CsNbO$_3$ (space group #12)
functional: DFT (r2SCAN)
remark: with a line 94% as strong at 209 cm⁻¹
frequency of the most intense Raman mode in the 120–400 cm⁻¹ range: 397 cm^-1

Sr$_2$(BN$_2$)(N$_3$) (space group #166), window: 120 400
functional: DFT (PBEsol)
frequency of the most intense Raman mode in the 120–400 cm⁻¹ range: 150 cm^-1
Raman scattering efficiency of the strongest peak in the 120–400 cm⁻¹ range: 710.6 10⁻⁹ per cm and steradian
total Raman efficiency S$_{tot}$ in the 120–400 cm⁻¹ window without LO lines: 967.7 10⁻⁹ per cm and steradian
area of the most intense Raman band in the 120–400 cm⁻¹ range as a percentage of the full-spectrum area: 33 %
ω$_{max}$(Γ) without LO-TO splitting: 2166 cm^-1

PbSn$_2$Cl$_6$ (space group #19), window: 120 400
functional: r2SCAN+rVV10
frequency of the most intense Raman mode in the 120–400 cm⁻¹ range: 166 cm^-1
Raman scattering efficiency of the strongest peak in the 120–400 cm⁻¹ range: 492.1 10⁻⁹ per cm and steradian
total Raman efficiency S$_{tot}$ in the 120–400 cm⁻¹ window without LO lines: 1540.6 10⁻⁹ per cm and steradian
area of the most intense Raman band in the 120–400 cm⁻¹ range as a percentage of the full-spectrum area: 21 %
ω$_{max}$(Γ) without LO-TO splitting: 245 cm^-1

CsIn(SeO3)2 (space group R-3m)
functional: r2SCAN+rVV10
remark: with a line 89% as strong at 147 cm⁻¹
frequency of the most intense Raman mode in the 120–400 cm⁻¹ range: 381 cm^-1

CsRb$_3$Ta$_4$O$_{12}$ (space group #160)
functional: DFT (r2SCAN)
remark: with a line 85% as strong at 238 cm⁻¹
frequency of the most intense Raman mode in the 120–400 cm⁻¹ range: 270 cm^-1

LiIO$_2$F$_2$ (space group #74)
functional: r2SCAN+rVV10
remark: with a line 89% as strong at 212 cm⁻¹
frequency of the most intense Raman mode in the 120–400 cm⁻¹ range: 141 cm^-1

Ba$_4$Zn(PO$_4$)$_3$ (space group #164), window: 120 400
functional: DFT (r2SCAN)
frequency of the most intense Raman mode in the 120–400 cm⁻¹ range: 158 cm^-1
Raman scattering efficiency of the strongest peak in the 120–400 cm⁻¹ range: 6.8 10⁻⁹ per cm and steradian
total Raman efficiency S$_{tot}$ in the 120–400 cm⁻¹ window without LO lines: 24.2 10⁻⁹ per cm and steradian
area of the most intense Raman band in the 120–400 cm⁻¹ range as a percentage of the full-spectrum area: 4 %
ω$_{max}$(Γ) without LO-TO splitting: 1182 cm^-1